First-principles data

Within r2SCAN, Pt$_{3}$Rh$_{2}$Y in No. 65 is found to have an interband ε2 (3 eV) of 14 and an interband ε2 (5 eV) of 7.3.

MnV$_{2}$W in No. 123 was studied in r2SCAN, where its interband ε2 (0.5 eV) equals 54, its interband ε2 (0.75 eV) equals 39, its interband ε2 (1 eV) equals 36, its interband ε2 (1.25 eV) equals 37, its interband ε2 (1.5 eV) equals 40 and its interband ε2 (2 eV) equals 29.